Computed values

Compound	Symmetry	Theory	Result
TiFe₂Pd₉	P4/mmm, No. 123	r²SCAN	Ti 3d PDOS per atom integrated over occupied states 2.7; E_F-referenced center of mass of the occupied Ti 3d partial DOS -2.59 eV; Fe 3d PDOS per atom integrated over occupied states 6.3; E_F-referenced center of mass of the occupied Fe 3d partial DOS -4.19 eV; Pd 4d PDOS per atom integrated over occupied states 9.3; E_F-referenced center of mass of the occupied Pd 4d partial DOS -3.02 eV
Ca₂MgFeO₆	C2/m, No. 12	r2SCAN+U	Fe 3d PDOS per atom integrated over occupied states 5.6; E_F-referenced center of mass of the occupied Fe 3d partial DOS -5.37 eV; O 2p PDOS per atom integrated over occupied states 5.1; E_F-referenced center of mass of the occupied O 2p partial DOS -2.18 eV
ZrRhPdAu	Pmmm, No. 47	r²SCAN	Zr 4d PDOS per atom integrated over occupied states 2.9; E_F-referenced center of mass of the occupied Zr 4d partial DOS -3.97 eV; Rh 4d PDOS per atom integrated over occupied states 8.4; E_F-referenced center of mass of the occupied Rh 4d partial DOS -3.10 eV; Pd 4d PDOS per atom integrated over occupied states 9.3; E_F-referenced center of mass of the occupied Pd 4d partial DOS -4.05 eV
Al₂S₃ (dialuminum trisulfide)	Cc, No. 9	r²SCAN	Al 3p PDOS per atom integrated over occupied states 1.6; S 3p PDOS per atom integrated over occupied states 4.7; sulfur 3p band centre (filled states only, valence band top at zero) -2.78 eV
C15H14N2O6	P-1	r2SCAN+rVV10	C 2p PDOS per atom integrated over occupied states 2.6; carbon 2p band centre (filled states only, valence band top at zero) -4.96 eV; H 1s PDOS per atom integrated over occupied states 0.6; hydrogen 1s band centre (filled states only, valence band top at zero) -5.67 eV; O 2p PDOS per atom integrated over occupied states 4.6; oxygen 2p band centre (filled states only, valence band top at zero) -3.89 eV
AgZn₄In	F4̄3m, No. 216	r²SCAN	Ag 4d PDOS per atom integrated over occupied states 9.9; E_F-referenced center of mass of the occupied Ag 4d partial DOS -5.24 eV; Zn 3d PDOS per atom integrated over occupied states 10; E_F-referenced center of mass of the occupied Zn 3d partial DOS -8.18 eV; In 5s PDOS per atom integrated over occupied states 1.6; E_F-referenced center of mass of the occupied In 5s partial DOS -5.83 eV
Sr₂BiPoO₆	P2₁/c, No. 14	r²SCAN	O 2p PDOS per atom integrated over occupied states 5.1; E_F-referenced center of mass of the occupied O 2p partial DOS -3.02 eV
Y3Mg2C	Cmmm	r²SCAN	Y 4d PDOS per atom integrated over occupied states 2.1; E_F-referenced center of mass of the occupied Y 4d partial DOS -1.45 eV; C 2p PDOS per atom integrated over occupied states 3.4; E_F-referenced center of mass of the occupied C 2p partial DOS -1.98 eV
C₂H₈AgN₂O₄Re	P1̄, No. 2	r2SCAN+rVV10	Ag 4d PDOS per atom integrated over occupied states 9.8; silver 4d band centre (filled states only, valence band top at zero) -2.40 eV; Re 5d PDOS per atom integrated over occupied states 3.9; rhenium 5d band centre (filled states only, valence band top at zero) -5.77 eV; C 2p PDOS per atom integrated over occupied states 2.9; carbon 2p band centre (filled states only, valence band top at zero) -5.50 eV
Sc3ZrAl8	R3m	r²SCAN	Sc 3d PDOS per atom integrated over occupied states 1.9; E_F-referenced center of mass of the occupied Sc 3d partial DOS -1.45 eV; Zr 4d PDOS per atom integrated over occupied states 3.2; E_F-referenced center of mass of the occupied Zr 4d partial DOS -1.61 eV; Al 3p PDOS per atom integrated over occupied states 2.4; E_F-referenced center of mass of the occupied Al 3p partial DOS -3.47 eV
Pa₂O₃Br₄	C2/m, No. 12	r2SCAN+rVV10	Br 4p PDOS per atom integrated over occupied states 5.2; bromine 4p band centre (filled states only, valence band top at zero) -1.63 eV
La₂YRu	Cmcm, No. 63	r²SCAN	La 5d PDOS per atom integrated over occupied states 2.3; E_F-referenced center of mass of the occupied La 5d partial DOS -1.64 eV; La 4f PDOS per atom integrated over occupied states 0.2; E_F-referenced center of mass of the occupied La 4f partial DOS -1.44 eV; Y 4d PDOS per atom integrated over occupied states 1.8; E_F-referenced center of mass of the occupied Y 4d partial DOS -1.51 eV
TiTaNb	Fmm2	r²SCAN	Ti 3d PDOS per atom integrated over occupied states 2.8; E_F-referenced center of mass of the occupied Ti 3d partial DOS -1.12 eV; Ta 5d PDOS per atom integrated over occupied states 4.1; E_F-referenced center of mass of the occupied Ta 5d partial DOS -1.68 eV; Nb 4d PDOS per atom integrated over occupied states 4.4; E_F-referenced center of mass of the occupied Nb 4d partial DOS -1.64 eV
Cs2AgHCl6	P42/mnm	r2SCAN+rVV10	Cl 3p PDOS per atom integrated over occupied states 5.5; chlorine 3p band centre (filled states only, valence band top at zero) -1.45 eV
C₁₂H₁₄CuO₇P₂	C2/c, No. 15	r2SCAN+rVV10	Cu 3d PDOS per atom integrated over occupied states 9.2; copper 3d band centre (filled states only, valence band top at zero) -2.00 eV; H 1s PDOS per atom integrated over occupied states 0.6; hydrogen 1s band centre (filled states only, valence band top at zero) -6.21 eV; C 2p PDOS per atom integrated over occupied states 2.9; carbon 2p band centre (filled states only, valence band top at zero) -4.51 eV
Y₆CuZn₅	Cmmm, No. 65	r²SCAN	Y 4d PDOS per atom integrated over occupied states 2.5; E_F-referenced center of mass of the occupied Y 4d partial DOS -1.80 eV; Cu 3d PDOS per atom integrated over occupied states 9.7; E_F-referenced center of mass of the occupied Cu 3d partial DOS -3.08 eV; Zn 3d PDOS per atom integrated over occupied states 9.9; E_F-referenced center of mass of the occupied Zn 3d partial DOS -7.23 eV
V₄SnGeC₂	P6̄m2, No. 187	r²SCAN	V 3d PDOS per atom integrated over occupied states 3.9; E_F-referenced center of mass of the occupied V 3d partial DOS -2.65 eV; Sn 5s PDOS per atom integrated over occupied states 1.4; E_F-referenced center of mass of the occupied Sn 5s partial DOS -8.08 eV; Sn 5p PDOS per atom integrated over occupied states 2.8; Ge 4s PDOS per atom integrated over occupied states 1.5
Zr₃Ir₂CuZnGa₂	Amm2, No. 38	r²SCAN	Zn 3d PDOS per atom integrated over occupied states 9.9; E_F-referenced center of mass of the occupied Zn 3d partial DOS -7.23 eV; Ga 4s PDOS per atom integrated over occupied states 1.2; E_F-referenced center of mass of the occupied Ga 4s partial DOS -6.90 eV; Ga 4p PDOS per atom integrated over occupied states 2.5; E_F-referenced center of mass of the occupied Ga 4p partial DOS -3.10 eV
Y₂Ru₂O₇ (yttrium ruthenate)	Fd3̄m, No. 227	r²SCAN	Y 4d PDOS per atom integrated over occupied states 1.1; yttrium 4d band centre (filled states only, valence band top at zero) -4.69 eV; Ru 4d PDOS per atom integrated over occupied states 5.9; ruthenium 4d band centre (filled states only, valence band top at zero) -3.61 eV; O 2p PDOS per atom integrated over occupied states 4.9; oxygen 2p band centre (filled states only, valence band top at zero) -4.30 eV
Mg5TaIr6	Immm	r²SCAN	Ta 5d PDOS per atom integrated over occupied states 3.9; E_F-referenced center of mass of the occupied Ta 5d partial DOS -3.66 eV; Ir 5d PDOS per atom integrated over occupied states 8.4; E_F-referenced center of mass of the occupied Ir 5d partial DOS -2.47 eV
Bi₂O₃(SeO₄)	P1, No. 1	r²SCAN	Bi 6s PDOS per atom integrated over occupied states 1.6; bismuth 6s band centre (filled states only, valence band top at zero) -8.05 eV; Bi 6p PDOS per atom integrated over occupied states 1.2; bismuth 6p band centre (filled states only, valence band top at zero) -3.68 eV; Se 4p PDOS per atom integrated over occupied states 1.4; selenium 4p band centre (filled states only, valence band top at zero) -5.90 eV
Sc₃N₂S	P3̄m1, No. 164	r²SCAN	Sc 3d PDOS per atom integrated over occupied states 1.5; E_F-referenced center of mass of the occupied Sc 3d partial DOS -3.85 eV; N 2p PDOS per atom integrated over occupied states 4.3; E_F-referenced center of mass of the occupied N 2p partial DOS -4.24 eV; S 3p PDOS per atom integrated over occupied states 4.8; E_F-referenced center of mass of the occupied S 3p partial DOS -5.01 eV
Sc₂HfCuAu₂Zn₃	Amm2, No. 38	r²SCAN	Au 5d PDOS per atom integrated over occupied states 9.5; E_F-referenced center of mass of the occupied Au 5d partial DOS -5.61 eV; Zn 3d PDOS per atom integrated over occupied states 10; E_F-referenced center of mass of the occupied Zn 3d partial DOS -7.29 eV
Ba₈Sn₂P	C2/m, No. 12	r²SCAN	Ba 5p PDOS per atom integrated over occupied states 6.0; E_F-referenced center of mass of the occupied Ba 5p partial DOS -14.44 eV; Sn 5s PDOS per atom integrated over occupied states 1.7; E_F-referenced center of mass of the occupied Sn 5s partial DOS -6.52 eV; Sn 5p PDOS per atom integrated over occupied states 4.3; E_F-referenced center of mass of the occupied Sn 5p partial DOS -1.17 eV
Rh₃Pd₂Pt₄	C2/m, No. 12	r²SCAN	Rh 4d PDOS per atom integrated over occupied states 8.2; E_F-referenced center of mass of the occupied Rh 4d partial DOS -2.69 eV; Pd 4d PDOS per atom integrated over occupied states 9.2; E_F-referenced center of mass of the occupied Pd 4d partial DOS -3.09 eV; Pt 5d PDOS per atom integrated over occupied states 8.9; E_F-referenced center of mass of the occupied Pt 5d partial DOS -3.50 eV
KVO₂(HPO₄)	Pbca, No. 61	r²SCAN	K 3p PDOS per atom integrated over occupied states 6.0; potassium 3p band centre (filled states only, valence band top at zero) -10.67 eV; V 3d PDOS per atom integrated over occupied states 2.9; vanadium 3d band centre (filled states only, valence band top at zero) -3.22 eV; H 1s PDOS per atom integrated over occupied states 0.4; hydrogen 1s band centre (filled states only, valence band top at zero) -7.53 eV
La₄Co₂Sn	Cc, No. 9	r²SCAN	La 5d PDOS per atom integrated over occupied states 2.3; E_F-referenced center of mass of the occupied La 5d partial DOS -1.67 eV; La 4f PDOS per atom integrated over occupied states 0.2; E_F-referenced center of mass of the occupied La 4f partial DOS -1.34 eV; Co 3d PDOS per atom integrated over occupied states 7.9; E_F-referenced center of mass of the occupied Co 3d partial DOS -1.56 eV
YMgInGa	Pmmm, No. 47	r²SCAN	Y 4d PDOS per atom integrated over occupied states 2.5; E_F-referenced center of mass of the occupied Y 4d partial DOS -1.92 eV; In 5s PDOS per atom integrated over occupied states 1.2; E_F-referenced center of mass of the occupied In 5s partial DOS -5.67 eV; In 5p PDOS per atom integrated over occupied states 2.4; E_F-referenced center of mass of the occupied In 5p partial DOS -2.54 eV
MnTi2SbO8	Cmmm	r2SCAN+U	Sb 5p PDOS per atom integrated over occupied states 1.0; antimony 5p band centre (filled states only, valence band top at zero) -5.88 eV; O 2p PDOS per atom integrated over occupied states 5.0; oxygen 2p band centre (filled states only, valence band top at zero) -3.60 eV
FrAs₄O₆I	P6/mmm, No. 191	r2SCAN+rVV10	As 4s PDOS per atom integrated over occupied states 1.4; arsenic 4s band centre (filled states only, valence band top at zero) -7.92 eV; As 4p PDOS per atom integrated over occupied states 1.8; arsenic 4p band centre (filled states only, valence band top at zero) -4.89 eV; O 2p PDOS per atom integrated over occupied states 4.8; oxygen 2p band centre (filled states only, valence band top at zero) -4.28 eV
GaS (gallium monosulfide)	R3̄m, No. 166	r2SCAN+rVV10	Ga 4s PDOS per atom integrated over occupied states 1.0; gallium 4s band centre (filled states only, valence band top at zero) -7.01 eV; Ga 4p PDOS per atom integrated over occupied states 1.8; S 3p PDOS per atom integrated over occupied states 4.5; sulfur 3p band centre (filled states only, valence band top at zero) -3.50 eV
Rb₂NaInBr₆	I4/m, No. 87	r2SCAN+rVV10	Rb 4p PDOS per atom integrated over occupied states 6.0; rubidium 4p band centre (filled states only, valence band top at zero) -9.04 eV; In 5s PDOS per atom integrated over occupied states 0.9; indium 5s band centre (filled states only, valence band top at zero) -5.55 eV; In 5p PDOS per atom integrated over occupied states 1.5; Br 4p PDOS per atom integrated over occupied states 5.6